Computed values

When an I atom (bonded to 3 Ru of the surface; one of 3 alike) of reacted TiI4 (split into ITi (on O and Ru) and 3 × I (on Ru)) on 0.25 ML O(hcp)/Ru(0001)-(2×2) (at a coverage of 0.99/nm²) is calculated with PBEsol ΔSCF on r2SCAN+rVV10 geometries (remark: its lab check passed, but had no case like this; other products may be lower), the BE(I 3d5/2) relative to the Fermi edge with single-line experimental calibration is 619.79 eV.